Relaxed structures from a DFT study of interstitial B near the interface of amorphous Al2O3 on amorphous InGaZn4O7

They can include metastable forms and reference structures, such as a clean host or a free molecule. Learned potentials proposed many of the starting structures, and made any amorphous part.

A periodic cell (Al104BGa22In22O310Zn88, charge +2, net moment 1 μB), relaxed in HSE06:
547
Lattice="11 11 0 -11 11 0 0 0 25.5228" pbc="T T T"
Zn 3.563 4.387 0.037
Al -7.383 12.349 0.026
Al 3.619 12.36 0.033
Zn 3.58 15.403 0.04
Zn 0.553 1.336 0.178
O -2.448 7.761 0.16
Zn 0.554 12.36 0.169
O -5.487 14.886 0.156
O 5.53 14.901 0.167
O -2.438 18.759 0.166
Al -0.319 4.58 0.334
Al -0.315 15.606 0.336
Zn 2.238 17.972 0.345
Zn 2.228 6.979 0.38
Zn -0.495 7.903 0.418
Zn -5.915 8.636 0.353
Zn 5.092 8.647 0.378
Zn -0.481 18.918 0.423
Ga -4.361 11.499 0.484
Ga 6.653 11.5 0.501
O -4.01 9.729 0.566
O 7.004 9.73 0.567
In -3.435 5.82 0.653
In -3.425 16.83 0.66
O -7.803 8.837 0.757
O 3.204 8.85 0.779
O 2.999 5.608 1.422
O -4.991 7.198 1.403
O 6.021 7.203 1.417
Zn -2.378 13.303 1.396
Zn 8.628 13.289 1.414
O 2.995 16.617 1.421
O -7.043 12.865 1.683
O 3.965 12.868 1.692
O -0.559 1.551 1.824
O -0.566 12.558 1.817
O -3.223 3.97 2.055
O -0.133 4.469 2.12
O 0.885 7.593 2.088
In -3.257 8.438 2.094
In 7.751 8.455 2.104
O -4.123 12.363 2.089
O 6.876 12.359 2.106
O -3.225 14.988 2.051
O -0.137 15.488 2.121
O 0.869 18.599 2.078
In -5.275 14.19 2.244
In 5.73 14.193 2.259
Zn 4.47 6.518 2.362
Zn 4.469 17.516 2.366
O -2.336 6.577 2.538
Zn 1.367 5.688 2.566
Zn -8.636 8.889 2.603
Zn 2.38 8.89 2.614
Zn 1.371 16.704 2.571
O -2.316 17.602 2.564
Zn -0.299 10.887 2.756
Zn 10.732 10.892 2.791
O -1.459 9.336 2.937
O -1.462 20.367 2.932
O -9.31 10.677 3.036
O 1.681 10.682 3.031
Ga -7.937 11.95 3.032
Ga 3.066 11.961 3.037
Zn 0.346 13.793 3.145
Zn 0.344 2.782 3.152
O -6.109 15.871 3.29
O 4.886 15.871 3.301
Zn -0.498 7.677 3.517
Zn -0.521 18.684 3.509
In -2.052 4.812 3.619
O -7.205 7.898 3.61
O 3.808 7.9 3.618
O -4.036 9.546 3.634
O 6.958 9.575 3.634
In -2.039 15.819 3.623
O 2.187 2.435 3.796
O -6.577 10.993 3.801
O 4.401 11.002 3.836
Zn -4.667 11.61 3.815
Zn 6.311 11.63 3.843
O 2.184 13.435 3.802
O -5.479 13.518 4.348
O 1.966 5.45 4.437
Zn -5.725 8.934 4.417
Zn 5.287 8.941 4.438
O 5.532 13.529 4.364
O 1.964 16.437 4.444
In 3.459 3.855 4.6
Ga -2.343 9.966 4.587
Ga 8.652 10.005 4.58
In 3.46 14.848 4.621
O -0.783 3.383 4.691
O -0.778 14.382 4.685
Zn -5.226 5.705 4.829
O 0.951 8.378 4.848
O -0.713 11.127 4.758
O 10.285 11.152 4.78
Zn -5.238 16.73 4.814
O 0.938 19.355 4.824
O -1.027 6.303 5.007
O -1.024 17.286 5.033
Zn 2.631 7.29 5.076
Zn 1.073 10.338 5.088
Zn 2.616 18.283 5.065
Zn -9.974 10.301 5.192
O -3.405 4.99 5.271
O -3.324 11.384 5.324
O 7.674 11.414 5.348
O -3.416 16.014 5.255
O -4.627 7.354 5.554
O 6.358 7.366 5.561
In 0.393 4.827 5.726
Zn -6.703 11.502 5.67
Zn 4.264 11.477 5.718
In 0.398 15.815 5.748
O -2.059 8.612 5.815
O -2.058 19.614 5.751
Ga -2.853 6.828 5.895
Zn -1.567 12.519 5.872
Zn 9.419 12.556 5.899
Ga -2.863 17.858 5.885
In -4.541 14.231 6.128
O -6.352 15.639 6.06
O 4.656 15.625 6.082
O -5.969 9.719 6.185
O 5.056 9.726 6.205
O -8.556 11.246 6.168
O 2.409 11.198 6.2
In 6.448 14.202 6.182
In -0.213 7.94 6.571
In -0.241 18.917 6.554
O 1.812 3.592 6.678
O 1.81 14.578 6.7
O 3.259 18.674 6.843
Zn 1.523 1.681 6.942
O 3.271 7.677 6.851
Zn -4.373 10.752 6.856
Zn 6.629 10.778 6.891
O -5.59 12.436 7.011
O 5.378 12.436 7.028
Zn 1.538 12.654 7.018
O -2.806 13.431 7.07
Zn -5.66 8.087 7.201
Zn 5.341 8.103 7.226
O 8.19 13.433 7.151
Zn -8.154 9.571 7.347
O 0.56 6.142 7.421
Zn 2.823 9.564 7.418
O 0.558 17.164 7.439
O 0.79 20.464 7.392
O -0.277 1.487 7.557
O 0.819 9.359 7.581
O -0.282 12.418 7.564
O -2.278 6.82 7.72
O -2.275 17.903 7.716
Zn 4.687 5.096 7.949
Zn 4.69 16.099 7.968
Zn 2.314 6.791 8.246
O -4.744 15.005 8.159
O 6.255 15.011 8.2
Zn 2.335 17.776 8.253
O -4.234 9.605 8.398
O 6.769 9.613 8.424
Zn -1.29 13.824 8.433
Zn -1.289 2.839 8.535
Ga 1.968 3.823 8.526
O -5.385 6.733 8.533
O 5.616 6.727 8.543
Zn -6.79 12.136 8.515
Zn 0.063 21.819 8.517
Zn 0.092 10.791 8.617
Zn 4.254 12.16 8.59
Ga 1.992 14.816 8.556
Zn -4.06 13.264 8.674
Zn -3.682 16.618 8.724
Zn -3.677 5.578 8.824
Zn 7.006 13.336 8.8
O -7.15 10.255 8.886
O 3.848 10.27 8.944
O -8.406 13.129 8.914
O 2.571 13.09 8.902
Zn -0.743 5.688 8.959
Zn -0.703 16.719 8.99
O 3.135 5.088 9.12
In -2.687 8.443 9.057
In 8.294 8.457 9.149
O 3.134 16.116 9.132
O -2.184 15.45 9.177
O -2.196 4.416 9.367
O 0.421 15.009 9.443
O 0.417 3.986 9.459
O -1.488 10.045 9.608
O 9.556 10.06 9.617
O 2.417 7.632 9.922
O -5.336 12.333 9.872
O 5.723 12.364 9.944
O 2.254 18.732 9.877
Zn -5.303 10.179 10.028
O -2.448 12.977 9.97
Zn 5.664 10.177 10.055
O -9.792 10.966 10.138
O 8.619 12.98 10.093
O -0.528 7.065 10.3
O 1.174 10.907 10.266
O -3.44 7.062 10.398
Zn -5.441 7.23 10.399
Zn 5.56 7.217 10.425
O -3.44 18.02 10.433
O -0.609 18.054 10.421
In -8.138 9.57 10.629
In 2.849 9.549 10.7
Ga -2.45 11.288 10.671
Ga 8.567 11.275 10.71
Ga -2.574 14.652 10.85
In -8.848 12.68 10.949
In 2.176 12.626 10.98
Ga -2.553 3.625 11.123
Ga 1.106 7.191 11.093
Ga 1.066 18.211 11.144
Zn 3.468 5.096 11.165
O -6.241 8.806 11.209
Zn -0.097 21.002 11.201
O 4.769 8.779 11.252
Zn -0.246 9.833 11.311
O 7.221 10.243 11.257
O -3.834 10.358 11.31
Ga -5.57 13.359 11.349
O -4.344 14.746 11.311
Zn 3.506 16.073 11.256
Zn 0.375 4.327 11.43
Ga 5.419 13.425 11.406
O 6.639 14.83 11.393
Zn 0.457 15.336 11.428
O 3.721 14.141 11.482
O -7.242 14.161 11.598
Zn -2.018 6.933 11.729
O -7.623 11.248 11.815
O 3.514 11.253 11.817
O -1.402 15.698 11.762
Zn -2.046 17.787 11.818
O -1.416 4.888 11.885
O -6.013 6.124 11.961
O 4.937 6.072 11.971
O 1.196 8.758 12.043
O 0.651 2.519 12.124
O 1.701 5.691 12.091
O -1.275 11.294 12.071
O 0.716 13.553 12.133
O 1.741 16.73 12.072
O 1.061 19.796 12.068
O 9.698 11.133 12.185
O -1.587 8.63 12.653
Zn -4.588 16.106 12.726
Zn -4.502 5.26 12.793
O -2.485 2.528 12.911
Ga -0.838 1.714 13.021
Zn 4.769 7.826 13.005
Zn -6.207 7.864 12.975
Zn -3.225 9.627 12.985
Zn 7.721 9.712 13.011
O -5.412 12.453 13.037
Ga -0.787 12.755 13.001
O -2.459 13.578 13.122
O 5.639 12.594 13.152
O -1.936 19.296 13.309
Al -6.971 11.512 13.398
Al 4.101 11.511 13.432
O -2.997 16.951 13.459
O -2.987 6.249 13.622
Zn 0.029 8.593 13.701
Zn -1.767 15.51 13.697
Zn -0.034 19.584 13.729
Zn -1.332 5.28 13.825
Zn -6.788 14.264 13.812
O 2.992 7.529 13.892
O 3.088 18.556 13.87
Al 1.986 6.068 14.007
O 6.434 8.404 14.024
O -4.573 8.452 14.083
Ga -3.921 13.023 14.113
Ga 7.144 13.365 14.142
Zn 4.326 14.216 14.081
Al 2.081 17.085 14.053
Zn 1.449 2.687 14.201
O -7.883 12.71 14.213
O 3.136 12.662 14.224
Zn 1.525 13.744 14.152
O 2.799 15.442 14.243
O 2.785 4.489 14.315
O 0.267 6.707 14.289
O -4.855 14.781 14.255
O 6.247 15.029 14.345
O 0.424 17.803 14.326
O -6.77 10.022 14.357
O 4.232 9.975 14.378
O 0.14 12.263 14.435
O 0.049 1.255 14.493
O -0.253 3.901 14.454
O -0.201 14.938 14.469
Al -3.099 18.396 14.544
O -3.777 10.854 14.582
O 7.197 10.691 14.659
O 1.245 9.653 14.84
O 1.262 20.699 14.803
Al -8.146 8.938 14.934
Al -3.4 7.365 14.96
Al 2.852 8.921 14.965
Al -5.19 9.856 15.237
Al 5.808 9.736 15.271
B 5.253 6.678 15.408
O -4.471 17.289 15.485
Al -10.675 10.969 15.594
Al 0.365 11.018 15.568
O -1.947 7.876 15.84
O 7.851 12.892 15.812
O 9.681 10.305 15.95
O -3.216 12.933 15.883
Al -4.981 15.474 15.93
O 4.433 5.798 16.037
O -1.297 10.459 15.989
Al 8.145 11.178 16.028
Al 5.963 15.8 16.036
O 4.415 16.666 16.027
O 1.886 6.03 16.08
Al 0.24 6.755 16.098
Al -2.868 11.232 16.075
O 4.621 14.211 16.136
O 1.983 16.995 16.07
Al 0.379 17.71 16.085
O -2.163 18.628 16.061
Al -0.19 3.862 16.172
Al 2.932 4.394 16.177
O -4.183 6.435 16.202
O -6.415 14.317 16.21
Al -0.091 14.879 16.179
Al 3.065 15.393 16.164
O 1.52 3.244 16.31
O 1.59 14.243 16.293
O -7.83 8.448 16.58
O 3.13 8.4 16.629
O -5.636 11.242 16.553
O 5.332 11.18 16.583
O -0.848 5.493 16.669
O -4.63 8.967 16.672
O -0.684 16.49 16.748
O 6.215 8.854 16.773
O -3.459 15.337 16.856
O -3.558 4.208 16.964
Al -1.278 8.995 16.989
O 0.338 19.217 17.048
Al -1.325 19.859 16.985
O 0.332 8.246 17.084
O 0.933 11.534 17.067
O -10.157 11.553 17.089
Al 4.86 12.798 17.142
Al -6.139 12.832 17.162
O -1.093 13.98 17.248
O -1.126 2.953 17.269
Al 3.494 17.468 17.386
Al 3.369 6.561 17.464
Al 1.647 12.991 17.549
Al 7.989 13.593 17.53
Al -2.95 13.683 17.526
Al 1.597 1.982 17.574
Al -2.418 5.405 17.581
Al -2.273 16.479 17.556
O 7.725 10.963 17.748
Al -4.596 7.489 17.763
O -3.267 10.987 17.784
Al 1.93 19.666 17.831
O 3.114 4.786 17.935
Al 1.884 8.73 17.882
O -7.717 12.544 17.939
Al -4.922 10.277 17.981
Al 6.046 10.319 18.016
O 3.307 12.546 17.968
O 3.147 15.695 17.962
Al 6.374 7.65 18.056
O 6.195 13.38 18.216
O -4.782 13.505 18.173
O -5.991 6.604 18.424
O 4.96 6.673 18.454
O -3.292 17.606 18.459
O -3.235 6.632 18.563
O 2.405 18.192 18.609
O 2.332 7.25 18.678
O -1.498 9.462 18.688
O -1.53 20.413 18.667
O -8.769 10.046 18.842
O 1.11 2.976 18.942
O 2.232 10.084 18.898
O 1.113 13.937 18.939
O -2.171 12.93 19.046
Al -0.805 3.097 19.12
O -1.853 4.591 19.133
O -5.054 8.856 19.056
O 8.813 12.889 19.054
Al -0.761 14.104 19.113
O -1.86 15.6 19.107
O 6.009 8.94 19.213
Al 8.944 11.13 19.239
O -5.885 11.223 19.301
Al -2.055 11.168 19.25
Al -7.659 11.352 19.257
Al 3.332 11.404 19.316
O 5.092 11.202 19.364
Al 2.509 4.222 19.498
Al 2.533 15.183 19.502
Al -5.258 14.146 19.729
Al 5.74 14.113 19.741
O -4.577 15.757 20.048
O -4.562 4.716 20.052
O 1.116 5.312 20.083
Al -5.82 5.955 20.053
Al 5.137 5.971 20.089
Al -1.01 8.54 20.088
O -7.051 14.143 20.091
O 3.944 14.089 20.131
O 1.137 16.288 20.063
O 0.722 19.408 20.142
Al -1.002 19.522 20.071
Al -2.847 5.658 20.167
O 0.714 8.453 20.192
Al -2.871 16.626 20.16
O 10.673 11.245 20.258
O -0.328 11.282 20.287
Al 2.031 17.955 20.321
Al 1.97 6.992 20.379
Al -9.814 10.143 20.421
O -1.789 18.053 20.419
O -1.69 7.03 20.471
Al 1.172 10.183 20.471
O 3.534 5.597 20.638
Al -5.963 8.651 20.56
O -3.234 10.847 20.567
O 7.766 10.831 20.572
O 3.57 16.579 20.631
Al 5.002 8.682 20.651
O -8.556 11.434 20.781
O 2.435 11.461 20.841
O -0.469 3.024 20.944
Al -4.884 11.381 20.876
Al 6.125 11.376 20.912
O -0.467 14.051 20.946
O -7.692 8.339 20.964
O 3.286 8.355 21.014
O -5.09 13.111 21.14
O -5.144 7.172 21.173
O 5.826 7.18 21.195
O 5.919 13.1 21.179
Al 0.562 4.36 21.429
Al 0.585 15.372 21.433
O -5.716 10.013 21.629
Al -0.25 1.421 21.667
O -1.484 9.213 21.667
O 5.27 10.034 21.692
Al -0.256 12.455 21.688
O -1.478 20.195 21.651
Al -6.753 13.655 21.841
Al 4.261 13.642 21.874
O 2.187 3.768 22.038
O -2.631 5.566 22.029
O -2.615 16.553 22.012
O 2.194 14.772 22.051
O 1.834 17.638 22.125
O 1.819 6.649 22.162
Al -1.977 7.311 22.199
Al -2.591 10.513 22.235
Al 8.417 10.5 22.235
Al -1.994 18.311 22.176
O -10.052 10.083 22.348
O 0.936 10.107 22.396
Al 3.267 5.344 22.521
O 9.246 12.134 22.534
O -1.768 12.155 22.535
Al 3.287 16.345 22.507
Al -8.649 11.33 22.573
Al 2.338 11.348 22.628
Al -8.026 8.073 22.732
O -7.039 12.163 22.749
Al 2.963 8.078 22.781
O 3.956 12.168 22.813
O -6.292 15.102 22.81
O 4.712 15.095 22.83
O 1.071 1.624 22.925
O -0.222 4.821 22.961
O -3.374 7.949 23.003
O 7.618 7.938 23.005
O -4.174 11.348 22.966
O 6.842 11.339 22.989
O 1.055 12.648 22.96
O -0.21 15.819 22.964
O -6.787 6.838 23.146
Al -5.026 7.225 23.07
Al 5.963 7.225 23.104
O 4.2 6.833 23.169
O -0.569 18.49 23.241
Al -2.051 4.597 23.342
O -0.571 7.507 23.284
Al -2.04 15.596 23.34
Al -0.397 9.326 23.389
Al -5.94 10.573 23.367
Al 5.055 10.583 23.411
O -3.448 14.402 23.393
O 7.558 14.39 23.4
Al -0.382 20.306 23.36
O -7.746 9.858 23.467
O 3.248 9.855 23.506
Al -3.114 12.682 23.54
Al 7.906 12.673 23.548
Al 0.818 17.366 23.642
Al 0.804 6.358 23.667
Al 1.641 3.268 23.769
Al 1.644 14.296 23.783
O 8.964 9.944 23.892
O -2.051 9.967 23.904
Al -4.964 15.228 23.998
Al 6.046 15.229 24.001
O 2.266 5.09 24.089
O -5.253 8.883 24.069
O 5.747 8.874 24.091
O 2.281 16.11 24.087
O -4.463 5.89 24.203
O 1.924 7.875 24.239
O -4.469 16.887 24.214
O 1.933 18.877 24.197
Al -3.311 8.896 24.547
Al 7.7 8.891 24.55
O -7.986 13.736 24.749
O 3.007 13.755 24.776
Al -8.881 9.574 24.989
Al 2.11 9.58 25.018
O 0.388 3.163 25.091
O -1.928 4.745 25.122
O 0.287 9.546 25.1
O -5.955 11.42 25.062
O 5.05 11.417 25.095
O 0.392 14.189 25.105
O -1.926 15.753 25.12
O 0.298 20.54 25.067
O -2.999 12.485 25.258
O 8.019 12.475 25.269
O 0.335 6.15 25.428
O 0.34 17.168 25.408
O -8.826 11.321 25.491
O 2.172 11.334 25.492
